DFT results

formula  space group  case  theory  result
LaZnGa  C2/m  -  DFT-r2SCAN  300 K resistivity of 8-nm-wide square nanowires from r2SCAN, corrected for spin-orbit interaction where applicable 97.5 μΩ-cm; Drude relaxation time at room temperature 14.6 fs; r2SCAN Ziman electron-phonon resistivity at 77 K, SOC-corrected where applicable 12.29 μΩ-cm; ħω_p (r²SCAN) 2.30 eV; r2SCAN phonon-limited temperature coefficient of resistivity α at room temperature with any correction for spin-orbit coupling 0.348 % per K; ratio of worst-direction to best-direction resistivity in r2SCAN, after any SOC correction 1.52
NbTi$_2$C$_3$  #71  spin-orbit: if heavy  DFT-r2SCAN  300 K resistivity of 8-nm-wide square nanowires from r2SCAN, corrected for spin-orbit interaction where applicable 23.0 μΩ-cm
Zr$_3$YN$_4$  #221  -  DFT-r2SCAN  300 K resistivity of 8-nm-wide square nanowires from r2SCAN, corrected for spin-orbit interaction where applicable 24.9 μΩ-cm; r2SCAN Drude scattering time τ of electrons at room temperature, including any SOC correction 5.3 fs; r2SCAN Ziman electron-phonon resistivity at 77 K, SOC-corrected where applicable 1.59 μΩ-cm; unscreened plasma frequency (r2SCAN, spin-orbit corrected where applicable) 7.42 eV; r2SCAN phonon-limited temperature coefficient of resistivity α at room temperature with any correction for spin-orbit coupling 0.423 % per K; resistivity anisotropy ρ$_{max}$/ρ$_{min}$ 1.00
LaCa$_7$N$_3$  #156  -  DFT-r2SCAN  300 K resistivity of 8-nm-wide square nanowires from r2SCAN, corrected for spin-orbit interaction where applicable 38.9 μΩ-cm; r2SCAN Drude scattering time τ of electrons at room temperature, including any SOC correction 44.3 fs; r2SCAN Ziman electron-phonon resistivity at 77 K, SOC-corrected where applicable 2.79 μΩ-cm; unscreened plasma frequency (r2SCAN, spin-orbit corrected where applicable) 2.35 eV; r2SCAN phonon-limited temperature coefficient of resistivity α at room temperature with any correction for spin-orbit coupling 0.380 % per K; resistivity anisotropy ρ$_{max}$/ρ$_{min}$ 6.16
Mg5Ag  Amm2  -  DFT-r2SCAN  300 K resistivity of 8-nm-wide square nanowires from r2SCAN, corrected for spin-orbit interaction where applicable 18.4 μΩ-cm; r2SCAN Drude scattering time τ of electrons at room temperature, including any SOC correction 22.9 fs; r2SCAN Ziman electron-phonon resistivity at 77 K, SOC-corrected where applicable 0.78 μΩ-cm; unscreened plasma frequency (r2SCAN, spin-orbit corrected where applicable) 6.32 eV; r2SCAN phonon-limited temperature coefficient of resistivity α at room temperature with any correction for spin-orbit coupling 0.371 % per K; resistivity anisotropy ρ$_{max}$/ρ$_{min}$ 1.20
β-zirconium monosilicide  -  -  DFT-r2SCAN  300 K resistivity of 8-nm-wide square nanowires from r2SCAN, corrected for spin-orbit interaction where applicable 32.4 μΩ-cm; r2SCAN Drude scattering time τ of electrons at room temperature, including any SOC correction 27.1 fs; r2SCAN Ziman electron-phonon resistivity at 77 K, SOC-corrected where applicable 1.29 μΩ-cm; unscreened plasma frequency (r2SCAN, spin-orbit corrected where applicable) 3.67 eV; relative temperature coefficient of the electron-phonon resistivity, d(ln ρ)/dT, at room temperature 0.403 % per K; ratio of worst-direction to best-direction resistivity in r2SCAN, after any SOC correction 1.31
Mo$_3$V$_3$Si$_2$  #155  -  DFT-r2SCAN  300 K resistivity of 8-nm-wide square nanowires from r2SCAN, corrected for spin-orbit interaction where applicable 53.7 μΩ-cm; Drude relaxation time at room temperature 12.8 fs; r2SCAN Ziman electron-phonon resistivity at 77 K, SOC-corrected where applicable 3.03 μΩ-cm; ħω_p (r²SCAN) 3.10 eV; r2SCAN phonon-limited temperature coefficient of resistivity α at room temperature with any correction for spin-orbit coupling 0.406 % per K; ratio of worst-direction to best-direction resistivity in r2SCAN, after any SOC correction 1.08
Sc$_5$Se$_6$  #12  -  DFT-r2SCAN  300 K resistivity of 8-nm-wide square nanowires from r2SCAN, corrected for spin-orbit interaction where applicable 42.6 μΩ-cm; r2SCAN Drude scattering time τ of electrons at room temperature, including any SOC correction 9.1 fs; r2SCAN Ziman electron-phonon resistivity at 77 K, SOC-corrected where applicable 5.25 μΩ-cm; unscreened plasma frequency (r2SCAN, spin-orbit corrected where applicable) 3.80 eV; r2SCAN phonon-limited temperature coefficient of resistivity α at room temperature with any correction for spin-orbit coupling 0.367 % per K; resistivity anisotropy ρ$_{max}$/ρ$_{min}$ 1.79
Nb3Se4  P63/m  -  DFT-r2SCAN  300 K resistivity of 8-nm-wide square nanowires from r2SCAN, corrected for spin-orbit interaction where applicable 153.2 μΩ-cm; r2SCAN Drude scattering time τ of electrons at room temperature, including any SOC correction 4.2 fs; r2SCAN Ziman electron-phonon resistivity at 77 K, SOC-corrected where applicable 65.35 μΩ-cm; unscreened plasma frequency (r2SCAN, spin-orbit corrected where applicable) 1.71 eV; r2SCAN phonon-limited temperature coefficient of resistivity α at room temperature with any correction for spin-orbit coupling 0.360 % per K; resistivity anisotropy ρ$_{max}$/ρ$_{min}$ 17.27
Ti$_5$ScN$_4$  #12  -  DFT-r2SCAN  300 K resistivity of 8-nm-wide square nanowires from r2SCAN, corrected for spin-orbit interaction where applicable 30.8 μΩ-cm; r2SCAN Drude scattering time τ of electrons at room temperature, including any SOC correction 13.1 fs; r2SCAN Ziman electron-phonon resistivity at 77 K, SOC-corrected where applicable 2.91 μΩ-cm; unscreened plasma frequency (r2SCAN, spin-orbit corrected where applicable) 3.06 eV; r2SCAN phonon-limited temperature coefficient of resistivity α at room temperature with any correction for spin-orbit coupling 0.451 % per K; ratio of worst-direction to best-direction resistivity in r2SCAN, after any SOC correction 3.44
Pd$_3$Nb$_{13}$  #166  spin-orbit: if heavy  DFT-r2SCAN  300 K resistivity of 8-nm-wide square nanowires from r2SCAN, corrected for spin-orbit interaction where applicable 40.5 μΩ-cm
Zn$_6$RhCa$_2$  #164  -  DFT-r2SCAN  300 K resistivity of 8-nm-wide square nanowires from r2SCAN, corrected for spin-orbit interaction where applicable 40.4 μΩ-cm; r2SCAN Drude scattering time τ of electrons at room temperature, including any SOC correction 9.6 fs; r2SCAN Ziman electron-phonon resistivity at 77 K, SOC-corrected where applicable 4.39 μΩ-cm; unscreened plasma frequency (r2SCAN, spin-orbit corrected where applicable) 4.72 eV; r2SCAN phonon-limited temperature coefficient of resistivity α at room temperature with any correction for spin-orbit coupling 0.350 % per K; ratio of worst-direction to best-direction resistivity in r2SCAN, after any SOC correction 1.07
InSc$_2$S$_4$  #227  -  DFT-r2SCAN  300 K resistivity of 8-nm-wide square nanowires from r2SCAN, corrected for spin-orbit interaction where applicable 180.6 μΩ-cm; r2SCAN Drude scattering time τ of electrons at room temperature, including any SOC correction 5.5 fs; r2SCAN Ziman electron-phonon resistivity at 77 K, SOC-corrected where applicable 21.48 μΩ-cm; unscreened plasma frequency (r2SCAN, spin-orbit corrected where applicable) 2.54 eV; relative temperature coefficient of the electron-phonon resistivity, d(ln ρ)/dT, at room temperature 0.367 % per K; ratio of worst-direction to best-direction resistivity in r2SCAN, after any SOC correction 1.00
Ga$_3$Zr$_4$Ge  #25  -  DFT-r2SCAN  300 K resistivity of 8-nm-wide square nanowires from r2SCAN, corrected for spin-orbit interaction where applicable 21.0 μΩ-cm; r2SCAN Drude scattering time τ of electrons at room temperature, including any SOC correction 14.1 fs; phonon-limited electrical resistivity at 77 K from the Ziman formula 3.22 μΩ-cm; unscreened plasma frequency (r2SCAN, spin-orbit corrected where applicable) 3.91 eV; r2SCAN phonon-limited temperature coefficient of resistivity α at room temperature with any correction for spin-orbit coupling 0.367 % per K; ratio of worst-direction to best-direction resistivity in r2SCAN, after any SOC correction 3.19
scandium monocarbide (ScC)  #62  -  DFT-r2SCAN  300 K resistivity of 8-nm-wide square nanowires from r2SCAN, corrected for spin-orbit interaction where applicable 109.5 μΩ-cm; r2SCAN Drude scattering time τ of electrons at room temperature, including any SOC correction 11.2 fs; phonon-limited electrical resistivity at 77 K from the Ziman formula 7.27 μΩ-cm; unscreened plasma frequency (r2SCAN, spin-orbit corrected where applicable) 1.85 eV; r2SCAN phonon-limited temperature coefficient of resistivity α at room temperature with any correction for spin-orbit coupling 0.461 % per K; ratio of worst-direction to best-direction resistivity in r2SCAN, after any SOC correction 2.43
Al$_3$Ba$_2$Si  #25  -  DFT-r2SCAN  300 K resistivity of 8-nm-wide square nanowires from r2SCAN, corrected for spin-orbit interaction where applicable 96.3 μΩ-cm; Drude relaxation time at room temperature 9.0 fs; r2SCAN Ziman electron-phonon resistivity at 77 K, SOC-corrected where applicable 15.30 μΩ-cm; ħω_p (r²SCAN) 2.47 eV; r2SCAN phonon-limited temperature coefficient of resistivity α at room temperature with any correction for spin-orbit coupling 0.362 % per K; ratio of worst-direction to best-direction resistivity in r2SCAN, after any SOC correction 1.77
Ti$_2$ScN$_3$  #164  -  DFT-r2SCAN  300 K resistivity of 8-nm-wide square nanowires from r2SCAN, corrected for spin-orbit interaction where applicable 34.9 μΩ-cm; r2SCAN Drude scattering time τ of electrons at room temperature, including any SOC correction 6.8 fs; r2SCAN Ziman electron-phonon resistivity at 77 K, SOC-corrected where applicable 2.06 μΩ-cm; unscreened plasma frequency (r2SCAN, spin-orbit corrected where applicable) 5.12 eV; relative temperature coefficient of the electron-phonon resistivity, d(ln ρ)/dT, at room temperature 0.448 % per K; ratio of worst-direction to best-direction resistivity in r2SCAN, after any SOC correction 1.55
InNi$_2$Ti$_2$  #136  -  DFT-r2SCAN  300 K resistivity of 8-nm-wide square nanowires from r2SCAN, corrected for spin-orbit interaction where applicable 39.8 μΩ-cm; r2SCAN Drude scattering time τ of electrons at room temperature, including any SOC correction 8.5 fs; r2SCAN Ziman electron-phonon resistivity at 77 K, SOC-corrected where applicable 9.52 μΩ-cm; unscreened plasma frequency (r2SCAN, spin-orbit corrected where applicable) 3.08 eV; r2SCAN phonon-limited temperature coefficient of resistivity α at room temperature with any correction for spin-orbit coupling 0.363 % per K; ratio of worst-direction to best-direction resistivity in r2SCAN, after any SOC correction 2.94
Y$_4$P$_3$  #166  -  DFT-r2SCAN  300 K resistivity of 8-nm-wide square nanowires from r2SCAN, corrected for spin-orbit interaction where applicable 51.0 μΩ-cm; r2SCAN Drude scattering time τ of electrons at room temperature, including any SOC correction 26.6 fs; r2SCAN Ziman electron-phonon resistivity at 77 K, SOC-corrected where applicable 4.43 μΩ-cm; ħω_p (r²SCAN) 2.45 eV; r2SCAN phonon-limited temperature coefficient of resistivity α at room temperature with any correction for spin-orbit coupling 0.372 % per K; ratio of worst-direction to best-direction resistivity in r2SCAN, after any SOC correction 6.59
dibarium nitride (Ba$_2$N)  #166  -  DFT-r2SCAN  300 K resistivity of 8-nm-wide square nanowires from r2SCAN, corrected for spin-orbit interaction where applicable 74.0 μΩ-cm; r2SCAN Drude scattering time τ of electrons at room temperature, including any SOC correction 15.2 fs; r2SCAN Ziman electron-phonon resistivity at 77 K, SOC-corrected where applicable 11.04 μΩ-cm; unscreened plasma frequency (r2SCAN, spin-orbit corrected where applicable) 2.13 eV; r2SCAN phonon-limited temperature coefficient of resistivity α at room temperature with any correction for spin-orbit coupling 0.369 % per K; resistivity anisotropy ρ$_{max}$/ρ$_{min}$ 21.92
Zr3GeN  Cmcm  -  DFT-r2SCAN  300 K resistivity of 8-nm-wide square nanowires from r2SCAN, corrected for spin-orbit interaction where applicable 28.6 μΩ-cm; r2SCAN Drude scattering time τ of electrons at room temperature, including any SOC correction 12.6 fs; r2SCAN Ziman electron-phonon resistivity at 77 K, SOC-corrected where applicable 4.18 μΩ-cm; unscreened plasma frequency (r2SCAN, spin-orbit corrected where applicable) 3.25 eV; relative temperature coefficient of the electron-phonon resistivity, d(ln ρ)/dT, at room temperature 0.393 % per K; ratio of worst-direction to best-direction resistivity in r2SCAN, after any SOC correction 4.03
La2NiSi  Amm2  -  DFT-r2SCAN  300 K resistivity of 8-nm-wide square nanowires from r2SCAN, corrected for spin-orbit interaction where applicable 228.9 μΩ-cm; r2SCAN Drude scattering time τ of electrons at room temperature, including any SOC correction 4.5 fs; r2SCAN Ziman electron-phonon resistivity at 77 K, SOC-corrected where applicable 54.46 μΩ-cm; unscreened plasma frequency (r2SCAN, spin-orbit corrected where applicable) 2.12 eV; relative temperature coefficient of the electron-phonon resistivity, d(ln ρ)/dT, at room temperature 0.342 % per K; ratio of worst-direction to best-direction resistivity in r2SCAN, after any SOC correction 1.49
BaCu3Ga2  Cmmm  spin-orbit: if heavy  DFT-r2SCAN  300 K resistivity of 8-nm-wide square nanowires from r2SCAN, corrected for spin-orbit interaction where applicable 28.2 μΩ-cm
Tm5Ti3N8  R-3m  -  DFT-r2SCAN  300 K resistivity of 8-nm-wide square nanowires from r2SCAN, corrected for spin-orbit interaction where applicable 46.2 μΩ-cm; r2SCAN Drude scattering time τ of electrons at room temperature, including any SOC correction 7.3 fs; r2SCAN Ziman electron-phonon resistivity at 77 K, SOC-corrected where applicable 2.82 μΩ-cm; unscreened plasma frequency (r2SCAN, spin-orbit corrected where applicable) 4.88 eV; relative temperature coefficient of the electron-phonon resistivity, d(ln ρ)/dT, at room temperature 0.429 % per K; ratio of worst-direction to best-direction resistivity in r2SCAN, after any SOC correction 1.09